Calculated properties

Calculations on Ti₃VC₂N₂ (P4/mmm) with optB88-vdW yield a density of states N(E) averaged over approximately E_F ± 0.4 eV of 0.450 states/eV per atom. Calculations on substitutional nitrogen on the sulfur site (site 2 of 3) in enargite-type Cu₃SbS₄ (1 in 16) with GGA-PBEsol yield a density of states N(E) averaged over approximately E_F ± 0.4 eV of 0.340 states/eV per atom. With HSE06, we obtain for Zn substituting for Co in FeCo2Ga (Fm-3m) (25% Zn) a density of states N(E) averaged over approximately E_F ± 0.4 eV of 0.249 states/eV per atom, a spin polarization near the Fermi level of -20.39 %, a total magnetic moment per cell of 11.16 μ_B and a largest local magnetic moment (spin contribution) of 3.245 μ_B. Calculations on substitutional silver on the ruthenium site in CaRuRhC₂ (I4̄m2) (1 in 5) with r²SCAN yield a density of states N(E) averaged over approximately E_F ± 0.4 eV of 0.291 states/eV per atom. With GGA-PBEsol, we obtain for a neutral selenium vacancy defect in Y₂CuSe (P2₁/m) (32-atom cell) a density of states N(E) averaged over approximately E_F ± 0.4 eV of 0.729 states/eV per atom. With r²SCAN, we obtain for Mn substituting for V (site 1 of 2) in V2O3 (Ia-3) (1 in 16) a density of states N(E) averaged over approximately E_F ± 0.4 eV of 0.421 states/eV per atom, a spin polarization near the Fermi level of 99.99 %, a total magnetic moment per cell of 34 μ_B and a largest local magnetic moment (spin contribution) of 4.139 μ_B. With optB88-vdW, we obtain for substitutional iridium on the niobium site in Nb₃S₄ (P6₃/m) (1 in 12) a density of states N(E) averaged over approximately E_F ± 0.4 eV of 0.423 states/eV per atom. With mBEEF, we obtain for Bi substituting for Cu in Ca2CuO3 (Immm) (11.1% Bi) a density of states N(E) averaged over approximately E_F ± 0.4 eV of 0.153 states/eV per atom.